- ZnAl2Se4 (space group I-4), (100) surface: r²SCAN+rVV10 semilocal IP 7.05 eV, depth of the conduction band minimum below the vacuum level in semilocal DFT 4.06 eV
- tetragonal AlCuTe$_{2}$(112) (space group P-4m2): r²SCAN+rVV10 semilocal IP 4.89 eV, depth of the conduction band minimum below the vacuum level in semilocal DFT 3.75 eV
- defect chalcopyrite Ga$_{2}$ZnSe$_{4}$(100): r²SCAN+rVV10 semilocal IP 6.60 eV, depth of the conduction band minimum below the vacuum level in semilocal DFT 4.45 eV
- tetragonal CuTlI$_{2}$(116) (space group I-4m2): r²SCAN+rVV10 semilocal IP 5.16 eV, depth of the conduction band minimum below the vacuum level in semilocal DFT 3.61 eV
- AuScO2 (space group R-3m), (01-12) surface: DFT (r2SCAN) semilocal IP 5.09 eV, depth of the conduction band minimum below the vacuum level in semilocal DFT 2.80 eV
- rock salt TlCl(100) (space group Fm-3m): r²SCAN+rVV10 semilocal IP 5.28 eV, depth of the conduction band minimum below the vacuum level in semilocal DFT 2.77 eV
- Be2Al3As3I4 (space group P-421m), (001) surface: r²SCAN+rVV10 semilocal IP 5.18 eV, depth of the conduction band minimum below the vacuum level in semilocal DFT 3.19 eV
- tetragonal Cd$_{2}$GeS$_{4}$(101) (space group I-42m): r²SCAN+rVV10 semilocal IP 6.76 eV, depth of the conduction band minimum below the vacuum level in semilocal DFT 4.23 eV